## wz-CdS (P6_3mc) with Cl substituting on 6.25% of the S sites, 1.2×10²¹ cm⁻³, r2SCAN+rVV10-optimized lattice of the undoped material, ordered uncharged dopants
DFT (r2SCAN) results
remark: the same calculation in HSE06 missed its lab check
spin–orbit coupling (SOC) correction to the optical mass for rigid-band filling of the pure host to the same electron density: 0.0 %

## 2H-WS2:I (P63/mmc, 6.25% S-site substitution, [I] = 2.3×10²¹ cm⁻³), undoped r2SCAN+rVV10 cell shape and volume, layered bulk with periodically placed neutral dopants
r2SCAN on r2SCAN+rVV10 geometries results
remark: the same calculation in HSE06 missed its lab check
spin–orbit coupling (SOC) correction to the optical mass for rigid-band filling of the pure host to the same electron density: 14 %